r²SCAN run on BaSr3Mg2P4 in Cm finished: hole conductivity effective mass (directional harmonic mean) = 0.607 m₀, highest phonon frequency at q = 0 for the cell used in the calculation = 316.6 cm^-1, mixing energy relative to Ba₂MgP₂ and Sr₂MgP₂ in the Cmc21 structure = 18.11 meV/atom
r²SCAN run on orthorhombic La₂S₂Se in Immm, #71 finished: hole conductivity effective mass (directional harmonic mean) = 0.686 m₀, Hill-averaged shear modulus G_H = 16.30 GPa, Young's modulus E in the Hill approximation = 44.08 GPa, Poisson's ratio (Hill) = 0.352, longitudinal acoustic velocity (polycrystalline average) = 4.125 km/s